Relaxed structures from a DFT study of Si3Ge (P-4m2) with B on 0.521% of the Si sites (1.9×10²⁰ cm⁻³); ordered alloy, periodic array of neutral dopants, site beside 4 Si, at the undoped r2SCAN lattice

They can include metastable forms, forms that only their symmetry keeps from distorting, and reference structures, such as a clean host or a free molecule. Many lattices were held, and may come from another functional.

A doped cell (1 B, 64 Ge and 191 Si atoms), relaxed in r2SCAN on the undoped crystal's lattice:
256
Lattice="0 15.5421 10.9852 15.5421 0 -10.9852 0 15.5421 -10.9852" pbc="T T T"
Si 13.607 13.607 -19.224
Si 13.68 17.485 -19.236
Si 13.612 15.553 -17.879
Ge 11.658 11.658 -16.478
Ge 11.664 15.544 -16.481
Ge 11.664 19.426 -16.481
Si 11.658 9.714 -15.075
Si 7.763 13.606 -15.065
Si 11.658 13.603 -15.076
Si 7.767 17.485 -15.07
Si 11.656 17.485 -15.075
Si 11.658 21.366 -15.076
Si 13.611 5.814 -13.714
Si 9.714 9.714 -13.732
Si 13.602 9.715 -13.732
Si 5.817 13.613 -13.714
Si 9.713 13.602 -13.731
Si 13.613 13.611 -13.749
Si 5.823 17.485 -13.722
Si 9.712 17.485 -13.73
Si 13.604 17.485 -13.737
Si 13.613 21.359 -13.749
Si 13.629 3.869 -12.356
Si 13.603 7.769 -12.387
Si 9.713 11.658 -12.388
Si 13.606 11.665 -12.398
Si 9.708 15.544 -12.384
Si 13.599 15.544 -12.391
Si 5.799 15.558 -12.356
Si 9.708 19.426 -12.384
Si 13.599 19.426 -12.391
Si 13.606 23.305 -12.398
Ge 11.666 3.881 -10.982
Ge 11.658 7.769 -10.985
Ge 3.884 11.664 -10.982
Ge 7.769 11.658 -10.985
Ge 11.661 11.66 -10.99
Ge 7.762 15.547 -10.982
Ge 11.655 15.544 -10.986
Ge 7.762 19.423 -10.982
Ge 11.655 19.426 -10.986
Ge 11.661 23.31 -10.99
Ge 0.029 15.595 -10.929
Ge 3.857 15.595 -10.929
Ge 3.857 19.375 -10.929
Si 11.706 1.943 -9.573
Si 7.772 5.827 -9.583
Si 11.662 5.826 -9.581
Si 3.884 9.718 -9.584
Si 7.769 9.713 -9.585
Si 11.659 9.715 -9.585
Si 0.011 13.612 -9.584
Si 3.875 13.612 -9.584
Si 7.766 13.602 -9.581
Si 11.656 13.6 -9.583
Si 7.722 17.485 -9.573
Si 11.641 17.485 -9.58
Si 15.539 17.485 -9.583
Si 3.875 21.358 -9.584
Si 7.766 21.368 -9.581
Si 11.656 21.369 -9.583
Si 7.769 25.257 -9.585
Si 11.659 25.255 -9.585
Si 11.662 29.144 -9.581
Si 0.224 17.485 -9.424
Si 3.661 17.485 -9.424
Si 5.747 17.485 -8.25
Si 9.742 1.943 -8.241
Si 5.828 5.828 -8.239
Si 9.716 5.827 -8.239
Si 13.607 5.82 -8.239
Si 1.943 9.742 -8.237
Si 5.827 9.716 -8.239
Si 9.714 9.714 -8.239
Si 13.601 9.712 -8.239
Si 5.82 13.607 -8.239
Si 9.712 13.601 -8.239
Si 13.599 13.599 -8.239
Si 1.943 13.68 -8.227
B 1.943 17.485 -8.239
Si 9.686 17.485 -8.241
Si 13.592 17.485 -8.24
Si 1.943 21.289 -8.227
Si 5.82 21.362 -8.239
Si 9.712 21.369 -8.239
Si 13.599 21.371 -8.239
Si 9.714 25.256 -8.239
Si 13.601 25.258 -8.239
Si 1.943 15.766 -7.054
Si 1.943 19.203 -7.054
Si 9.718 3.884 -6.894
Si 13.612 3.875 -6.894
Si 5.827 7.772 -6.895
Si 9.713 7.769 -6.893
Si 13.602 7.766 -6.897
Si 1.943 11.706 -6.904
Si 5.826 11.662 -6.897
Si 9.715 11.659 -6.893
Si 13.6 11.656 -6.895
Si 9.709 15.544 -6.894
Si 13.598 15.542 -6.894
Si 5.816 15.553 -6.894
Si 5.816 19.417 -6.894
Si 9.709 19.426 -6.894
Si 13.598 19.427 -6.894
Si 5.826 23.308 -6.897
Si 9.715 23.311 -6.893
Si 13.6 23.314 -6.895
Si 9.713 27.201 -6.893
Si 13.602 27.204 -6.897
Ge 7.772 0.001 -5.491
Ge 3.886 3.885 -5.491
Ge 7.772 3.884 -5.491
Ge 0.001 7.773 -5.492
Ge 3.884 7.773 -5.492
Ge 7.768 7.767 -5.488
Ge 11.658 7.769 -5.493
Ge 0.005 11.666 -5.496
Ge 3.881 11.666 -5.496
Ge 7.769 11.658 -5.493
Ge 11.66 11.661 -5.488
Ge 7.763 15.544 -5.496
Ge 11.656 15.544 -5.491
Ge 0.053 15.571 -5.549
Ge 3.833 15.571 -5.549
Ge 0.053 19.399 -5.549
Ge 3.833 19.399 -5.549
Ge 7.763 19.426 -5.496
Ge 11.656 19.426 -5.491
Ge 0.005 23.304 -5.496
Ge 3.881 23.304 -5.496
Ge 7.769 23.311 -5.493
Ge 11.66 23.309 -5.488
Ge 7.768 27.203 -5.488
Si 3.882 1.943 -4.085
Si 0.002 5.829 -4.087
Si 3.883 5.829 -4.087
Si 7.763 5.822 -4.08
Si 0.002 9.72 -4.093
Si 3.884 9.72 -4.093
Si 7.77 9.714 -4.09
Si 11.658 9.713 -4.09
Si 0.016 13.629 -4.122
Si 3.869 13.629 -4.122
Si 7.769 13.603 -4.091
Si 11.665 13.606 -4.08
Si -0.001 17.485 -4.106
Si 3.886 17.485 -4.106
Si 7.772 17.485 -4.09
Si 11.661 17.485 -4.085
Si 0.016 21.341 -4.122
Si 3.869 21.341 -4.122
Si 7.769 21.366 -4.091
Si 11.665 21.364 -4.08
Si 0.002 25.25 -4.093
Si 3.884 25.25 -4.093
Si 7.77 25.255 -4.09
Si 3.883 29.141 -4.087
Si 1.943 13.604 -2.756
Si 5.814 13.611 -2.764
Si 1.943 17.485 -2.757
Si 5.824 17.485 -2.752
Si 1.943 21.365 -2.756
Si 5.814 21.359 -2.764
Si 1.943 1.943 -2.735
Si 1.943 5.824 -2.741
Si 5.817 5.814 -2.729
Si 9.713 5.825 -2.746
Si 1.943 9.715 -2.748
Si 5.825 9.715 -2.747
Si 9.714 9.714 -2.746
Si 13.602 9.713 -2.747
Si 9.715 13.602 -2.746
Si 13.611 13.613 -2.729
Si 9.715 17.485 -2.745
Si 13.604 17.485 -2.737
Si 9.715 21.368 -2.746
Si 1.943 25.255 -2.748
Si 5.825 25.255 -2.747
Si 1.943 29.146 -2.741
Si 1.943 3.886 -1.387
Si 5.799 3.869 -1.371
Si 1.943 7.772 -1.403
Si 5.824 7.769 -1.402
Si 9.713 7.77 -1.403
Si 1.943 11.661 -1.408
Si 5.822 11.665 -1.413
Si 9.714 11.658 -1.403
Si 13.603 11.658 -1.402
Si 1.943 15.545 -1.408
Si 5.829 15.544 -1.406
Si 9.72 15.544 -1.399
Si 13.629 15.558 -1.371
Si 1.943 19.425 -1.408
Si 5.829 19.425 -1.406
Si 9.72 19.426 -1.399
Si 1.943 23.309 -1.408
Si 5.822 23.305 -1.413
Si 9.714 23.312 -1.403
Si 1.943 27.198 -1.403
Si 5.824 27.2 -1.402
Ge 0.002 7.763 0.003
Ge 3.884 7.763 0.003
Ge 7.769 7.769 0
Ge 0.001 11.656 -0.002
Ge 3.884 11.656 -0.002
Ge 7.767 11.66 -0.005
Ge 11.658 11.658 0
Ge 0 15.542 -0.002
Ge 3.885 15.542 -0.002
Ge 7.773 15.544 -0.001
Ge 11.666 15.547 0.003
Ge 0 19.428 -0.002
Ge 3.885 19.428 -0.002
Ge 7.773 19.426 -0.001
Ge 0.001 23.314 -0.002
Ge 3.884 23.314 -0.002
Ge 7.767 23.31 -0.005
Ge 0.002 27.206 0.003
Ge 0.029 3.833 0.056
Si 0.011 5.816 1.401
Si 0.002 9.709 1.401
Si 3.884 9.709 1.401
Si 0 13.598 1.402
Si 3.885 13.598 1.402
Si 7.772 13.6 1.402
Si 3.889 17.485 1.402
Si 7.787 17.485 1.405
Si 0 21.372 1.402
Si 3.885 21.372 1.402
Si 0.002 25.26 1.401
Si 1.943 9.686 2.748
Si 5.827 9.712 2.746
Si 1.943 13.592 2.747
Si 5.828 13.599 2.746
Si 9.716 13.601 2.746
Si 1.943 17.485 2.746
Si 5.836 17.485 2.746
Si 1.943 21.378 2.747
Si 1.943 7.722 4.081
Si 1.943 11.641 4.088
Si 5.827 11.656 4.091
Si 1.943 15.539 4.091
Si 5.829 15.542 4.091
Si 9.718 15.544 4.092
Si 1.943 19.431 4.091
Si 5.829 19.427 4.091
Si 1.943 23.329 4.088
Ge 0.001 11.655 5.494
Ge 3.884 11.655 5.493
Ge 0 15.542 5.495
Ge 3.886 15.542 5.495
Ge 0 19.427 5.495
Si 0.002 13.599 6.899
Si 0.003 17.485 6.9
Si 1.943 15.542 9.598

A doped cell (1 B, 64 Ge and 191 Si atoms), relaxed in r2SCAN on the undoped crystal's lattice:
256
Lattice="0 15.5421 10.9852 15.5421 0 -10.9852 0 15.5421 -10.9852" pbc="T T T"
Si 13.82 17.485 -19.373
Si 13.61 13.609 -19.224
Si 13.629 15.588 -17.934
Ge 11.659 11.658 -16.479
Ge 11.686 15.557 -16.509
Si 11.659 9.714 -15.075
Si 7.771 13.602 -15.076
Si 11.667 13.613 -15.093
Si 7.771 17.485 -15.077
Si 11.661 17.485 -15.086
Si 11.667 21.357 -15.093
Si 13.616 5.801 -13.701
Si 9.715 9.714 -13.731
Si 13.601 9.709 -13.73
Si 5.826 13.603 -13.73
Si 9.721 13.605 -13.741
Si 13.601 13.599 -13.735
Si 9.717 17.485 -13.738
Si 13.602 17.485 -13.737
Si 13.601 21.371 -13.735
Si 13.605 7.763 -12.386
Si 9.717 11.661 -12.393
Si 13.6 11.655 -12.389
Si 5.822 15.544 -12.384
Si 9.713 15.544 -12.39
Si 13.599 15.543 -12.39
Si 9.713 19.426 -12.39
Si 13.599 19.427 -12.39
Si 13.6 23.315 -12.389
Si 13.649 3.859 -12.333
Ge 11.667 3.873 -10.985
Ge 11.66 7.765 -10.984
Ge 3.882 11.662 -10.984
Ge 7.772 11.659 -10.987
Ge 11.657 11.656 -10.986
Ge 7.768 15.544 -10.986
Ge 11.656 15.543 -10.986
Ge 3.875 15.554 -10.985
Ge 7.768 19.425 -10.986
Ge 11.656 19.427 -10.986
Ge 11.657 23.314 -10.986
Ge 0 15.753 -10.828
Si 11.739 1.943 -9.567
Si 7.773 5.826 -9.582
Si 11.665 5.82 -9.583
Si 3.884 9.716 -9.583
Si 7.771 9.714 -9.583
Si 11.658 9.711 -9.583
Si 3.877 13.608 -9.583
Si 7.769 13.601 -9.582
Si 11.656 13.599 -9.582
Si 0 13.667 -9.595
B 0 17.485 -9.56
Si 3.803 17.485 -9.567
Si 7.745 17.485 -9.58
Si 11.649 17.485 -9.582
Si 3.877 21.362 -9.583
Si 7.769 21.368 -9.582
Si 11.656 21.37 -9.582
Si 7.771 25.256 -9.583
Si 11.658 25.259 -9.583
Si 11.665 29.15 -9.583
Si 1.722 17.485 -8.387
Si 9.761 1.943 -8.248
Si 5.829 5.827 -8.238
Si 9.719 5.826 -8.241
Si 13.61 5.819 -8.239
Si 1.942 9.717 -8.237
Si 5.826 9.713 -8.237
Si 9.716 9.715 -8.237
Si 13.6 9.711 -8.237
Si 1.932 13.609 -8.239
Si 5.823 13.602 -8.241
Si 9.713 13.6 -8.238
Si 13.6 13.599 -8.238
Si 5.781 17.485 -8.248
Si 9.699 17.485 -8.24
Si 13.596 17.485 -8.238
Si 5.823 21.368 -8.241
Si 9.713 21.369 -8.238
Si 13.6 21.371 -8.238
Si 9.716 25.255 -8.237
Si 13.6 25.259 -8.237
Si 13.629 3.84 -6.949
Si 9.724 3.881 -6.899
Si 5.824 7.768 -6.891
Si 9.715 7.769 -6.896
Si 13.601 7.765 -6.898
Si 1.941 11.663 -6.898
Si 5.827 11.658 -6.896
Si 9.718 11.659 -6.891
Si 13.6 11.656 -6.893
Si 5.818 15.547 -6.899
Si 9.711 15.543 -6.894
Si 13.6 15.542 -6.893
Si 1.913 15.588 -6.949
Si 1.913 19.382 -6.949
Si 5.818 19.423 -6.899
Si 9.711 19.427 -6.894
Si 13.6 19.428 -6.893
Si 5.827 23.311 -6.896
Si 9.718 23.31 -6.891
Si 13.6 23.313 -6.893
Si 9.715 27.2 -6.896
Si 13.601 27.205 -6.898
Ge 7.777 0.001 -5.496
Ge 3.886 3.884 -5.489
Ge 7.777 3.885 -5.496
Ge 11.686 3.87 -5.524
Ge 0 7.766 -5.488
Ge 3.88 7.763 -5.482
Ge 7.771 7.77 -5.492
Ge 11.659 7.77 -5.494
Ge 0 11.656 -5.493
Ge 3.883 11.658 -5.494
Ge 7.771 11.657 -5.492
Ge 11.662 11.665 -5.482
Ge 0 15.54 -5.507
Ge 7.765 15.543 -5.496
Ge 11.656 15.544 -5.489
Ge 3.856 15.557 -5.524
Ge 0 19.43 -5.507
Ge 3.856 19.412 -5.524
Ge 7.765 19.427 -5.496
Ge 11.656 19.426 -5.489
Ge 3.883 23.312 -5.494
Ge 7.771 23.312 -5.492
Ge 11.662 23.305 -5.482
Ge 7.771 27.199 -5.492
Si 3.88 1.943 -4.084
Si 0 5.824 -4.081
Si 3.872 5.817 -4.072
Si 7.771 5.826 -4.091
Si 0 9.713 -4.09
Si 3.884 9.714 -4.089
Si 7.771 9.714 -4.089
Si 11.659 9.714 -4.089
Si 0 13.603 -4.095
Si 3.875 13.613 -4.107
Si 7.771 13.602 -4.091
Si 11.671 13.611 -4.072
Si 0 17.485 -4.102
Si 3.881 17.485 -4.1
Si 7.771 17.485 -4.092
Si 11.662 17.485 -4.083
Si 0 21.366 -4.095
Si 3.875 21.357 -4.107
Si 7.771 21.368 -4.091
Si 11.671 21.359 -4.072
Si 0 25.257 -4.09
Si 3.884 25.256 -4.089
Si 7.771 25.256 -4.089
Si 3.872 29.153 -4.072
Si 9.721 5.822 -2.756
Si 5.821 13.605 -2.756
Si 1.94 17.485 -2.752
Si 5.825 17.485 -2.752
Si 5.821 21.364 -2.756
Si 1.942 1.943 -2.729
Si 5.828 1.943 -2.747
Si 1.926 5.801 -2.716
Si 5.826 5.824 -2.745
Si 1.941 9.709 -2.744
Si 5.827 9.714 -2.746
Si 9.715 9.714 -2.746
Si 13.601 9.719 -2.744
Si 1.941 13.599 -2.75
Si 9.716 13.603 -2.745
Si 13.616 13.626 -2.716
Si 9.714 17.485 -2.747
Si 13.6 17.485 -2.729
Si 1.941 21.371 -2.75
Si 9.716 21.366 -2.745
Si 1.941 25.261 -2.744
Si 5.827 25.256 -2.746
Si 5.822 3.883 -1.399
Si 1.937 7.763 -1.4
Si 5.826 7.769 -1.402
Si 9.717 7.767 -1.407
Si 1.942 11.655 -1.404
Si 5.826 11.661 -1.407
Si 9.716 11.658 -1.402
Si 13.605 11.665 -1.4
Si 1.943 15.543 -1.405
Si 5.829 15.544 -1.405
Si 9.72 15.544 -1.399
Si 1.943 19.427 -1.405
Si 5.829 19.426 -1.405
Si 9.72 19.425 -1.399
Si 1.942 23.315 -1.404
Si 5.826 23.309 -1.407
Si 9.716 23.311 -1.402
Si 1.937 27.207 -1.4
Si 5.826 27.201 -1.402
Si 1.893 0.026 -1.348
Si 1.893 3.859 -1.348
Si 13.649 15.569 -1.348
Ge 3.875 3.873 0
Ge 0 7.732 0.009
Ge 3.882 7.765 0.001
Ge 7.772 7.769 -0.002
Ge 0 11.643 0.001
Ge 3.885 11.656 -0.001
Ge 7.77 11.659 -0.002
Ge 11.66 11.662 0.001
Ge 0 15.539 -0.001
Ge 3.886 15.543 -0.001
Ge 7.774 15.544 -0.001
Ge 11.667 15.554 0
Ge 0 19.43 -0.001
Ge 3.886 19.427 -0.001
Ge 7.774 19.425 -0.001
Ge 0 23.327 0.001
Ge 3.885 23.314 -0.001
Ge 7.77 23.311 -0.002
Ge 0 27.238 0.009
Ge 0 3.675 0.158
Si 0 5.76 1.39
Si 0 9.691 1.402
Si 3.884 9.711 1.402
Si 0 13.593 1.402
Si 3.886 13.599 1.403
Si 7.773 13.601 1.403
Si 0 17.485 1.403
Si 3.893 17.485 1.404
Si 7.797 17.485 1.405
Si 0 21.377 1.402
Si 3.886 21.37 1.403
Si 0 25.278 1.402
Si 1.932 5.819 2.747
Si 1.942 9.711 2.748
Si 5.826 9.715 2.748
Si 1.942 13.599 2.747
Si 5.829 13.6 2.747
Si 9.719 13.602 2.744
Si 1.946 17.485 2.747
Si 5.843 17.485 2.745
Si 1.942 21.371 2.747
Si 1.941 7.765 4.087
Si 1.942 11.656 4.092
Si 5.824 11.659 4.095
Si 1.942 15.542 4.092
Si 5.831 15.543 4.091
Si 9.724 15.547 4.087
Si 1.942 19.428 4.092
Si 5.831 19.427 4.091
Si 1.942 23.313 4.092
Ge 0 7.771 5.493
Ge 0 11.661 5.497
Ge 3.88 11.665 5.503
Ge 0 15.546 5.498
Ge 3.886 15.544 5.496
Ge 0 19.424 5.498
Si 0 13.604 6.904
Si 0 17.485 6.907
Si 1.926 13.626 8.269
